## MgZr3N4 (I4/mmm)
r2SCAN results
net magnetization: 0.0 Bohr magnetons per atom

## TiPdSn (P63mc)
r2SCAN results
net magnetization: 0.0 Bohr magnetons per atom

## Hg2TaNbO6 (P1)
HSE06 results
net magnetization: 0.0 Bohr magnetons per atom

## In2AsTe (R-3m)
r2SCAN results
net magnetization: 0.0 Bohr magnetons per atom

## MnAl2O4 (P4122)
r2SCAN+U results
net magnetization: 0.0 Bohr magnetons per atom

## LiCu2PSe4 (I-42m)
r2SCAN results
net magnetization: 0.0 Bohr magnetons per atom

## NaAlZr6N8 (P3m1)
PBEsol results
net magnetization: 0.0 Bohr magnetons per atom

## MoSe2 (R3m)
HSE06+D3 results
net magnetization: 0.0 Bohr magnetons per atom

## Ba2SnSbN (R3m)
rev-vdW-DF2 results
net magnetization: 0.0 Bohr magnetons per atom

## RhPt2 (P-3m1)
r2SCAN+D3 results
remark: the magnetic order is undecided
net magnetization: 0.0 Bohr magnetons per atom

## Al4SiO8 (C2/m)
r2SCAN results
net magnetization: 0.0 Bohr magnetons per atom

## K2Sn2O3 (I213)
r2SCAN results
net magnetization: 0.0 Bohr magnetons per atom

## Hf3Ti2NbN6 (C2/m)
r2SCAN results
net magnetization: 0.0 Bohr magnetons per atom

## B3ON2F (Pmmn)
r2SCAN+rVV10 results
net magnetization: 0.0 Bohr magnetons per atom

## Ti5GeN4 (P63/mmc)
r2SCAN results
net magnetization: 0.0 Bohr magnetons per atom

## SnTa2O6 (C2/c)
r2SCANh results
net magnetization: 0.0 Bohr magnetons per atom

## wolframite NiWO4
r2SCAN+U results
net magnetization: 0.0 Bohr magnetons per atom

## BiNi2ScO6 (R3)
r2SCAN+U results
net magnetization: 0.0 Bohr magnetons per atom

## CuTi6Nb3O20 (C2)
HSE06 results
net magnetization: 0.0 Bohr magnetons per atom

## MoSCl (F-43m)
r2SCAN+rVV10 results
net magnetization: 0.0 Bohr magnetons per atom

## PbHfO3 (R-3)
HSE06 results
net magnetization: 0.0 Bohr magnetons per atom

## Na3Li8Er3O10 (C2/c)
r2SCAN results
remark: 4f moments left out
net magnetization: 0.0 Bohr magnetons per atom

## GdFeNi2 (R-3m)
r2SCAN results
net magnetization: 1.0 Bohr magnetons per atom

## KGaTe2 (C2/c)
vdW-DF-cx results
net magnetization: 0.0 Bohr magnetons per atom

## Ga5O3(BO3)3 (R-3c)
HSE06 results
net magnetization: 0.0 Bohr magnetons per atom

## In2Ga3O6N (P63mc)
r2SCAN results
net magnetization: 0.0 Bohr magnetons per atom

## YAl3C3 (P63/mmc)
HSE06 results
net magnetization: 0.0 Bohr magnetons per atom

## Na2CuO2 (Immm)
r2SCAN+U results
net magnetization: 0.0 Bohr magnetons per atom

## TiSnO4 (Pbca)
r2SCAN results
net magnetization: 0.0 Bohr magnetons per atom

## MgHgAs4 (F222)
r2SCAN results
net magnetization: 0.0 Bohr magnetons per atom

## Ba2Sr2LaAl3Ta2O15 (R-3m)
r2SCAN results
net magnetization: 0.0 Bohr magnetons per atom

## Cu2HgO4 (I41/a)
r2SCAN+U results
net magnetization: 0.0 Bohr magnetons per atom